Simulation summary

DD-r2SCAN predicts that the Pt(In) defect in zinc blende InP (spin magnetic moments of 2 and 3 μB in charge states +1 and 0, respectively) (remark: the spin is unsure; such values missed their lab check) has a photoluminescence linewidth at 0 K for recombination of a conduction-band electron with the defect in charge state +1 of 0.13 eV and a FWHM at 0 K of the luminescence from hole capture by a centre of charge 0 of 0.11 eV. r2SCAN+rVV10 predicts that the band of the Si-O stretch of OH bonded to Si (mixed with the motion of the slab's own bonds; 3 modes per cell) at the reacting site after the step Al-O-H* + HfCl4 → Al-O-HfCl3* + HCl (earlier: AlMe3 monomer binds at O-H and loses Me as CH4, then H2O replaces the grafted group's Me with OH, releasing CH4 (twice)) on α-cristobalite SiO2(101) with 4.9 single silanols per nm² (1.6 nm² cell) (remark: the product may have lower forms) has a bond length averaged over the stretching bonds of 1.618 angstrom, a Cartesian harmonic force constant k coupling the two atoms along their bond of 28.3 eV/Å² and a proportion of the band due to the named motion of 75 %. rev-vdW-DF2 predicts that the band of the C-H stretch of CH3 bonded to N (the higher in wavenumber of 2 such; 2 modes per cell) at the reacting site before the step NMe2* → NMe* + CH3* (earlier: NMe2 is adsorbed alone) on clean Ru(0001) (supercell cross-section 1.0 nm²) (remark: such values missed their lab check in r2SCAN+rVV10) has an intensity-weighted harmonic frequency ΣI_iω_i/ΣI_i of 2899 cm⁻¹. DD-r2SCAN gives the In(Ge)–S(Ge) pair in alpha-Ge (energetically preferred configuration in each charge state) a transition level ε(+/0) measured from the VBM of 0.39 eV, a dε(+1/0)/dP, referenced to the VBM of 17 meV/GPa and a ∂(E_CBM − ε(+1/0))/∂P of 31 meV/GPa.